[r2SCAN+rVV10] stibnite antimony(III) sulfide (Pnma), interstitial titanium (Tiᵢ) (remark: this charge state isn't settled): distance from the Ti atom to its nearest neighbour, S (charge +4) = 2.29 Å, distance from the Ti atom to its nearest neighbour, S (charge +3) = 2.33 Å, distance from the Ti atom to its nearest neighbour, S (charge -3) = 2.27 Å, distance from the Ti atom to its nearest neighbour, S (charge -4) = 2.30 Å
[HSE06 hybrid DFT] Ti substituting for Mo in an isolated 2H-MoS₂ monolayer biaxially stretched by 4% (remark: such sites, shapes and spins missed their lab check): distance from the Ti atom to its nearest neighbour, S (charge -2) = 2.44 Å, Bader charge of the Ti atom (charge -2) = 1.75 e